{"formula": "K₃BrCl₂F₆", "sg": "C2/m", "xc": "DFT-LDA", "remark": "doubtful: it includes the strain energy of another functional's geometry", "alloy formation enthalpy from the R3̄m parent compounds KClF₂ and KBrF₂ [meV atom⁻¹]": 0.696}